DFT results

| Compound | Symmetry | Functional | Remark | Mixing enthalpy with respect to R3c ZnHfO3 and R3c ZnSiO3 [meV per atom] |
|---|---|---|---|---|
| Zn2HfSiO6 | R3, rhombohedral | DFT (LDA) | doubtful: it includes the strain energy of another functional's geometry | -5.966 |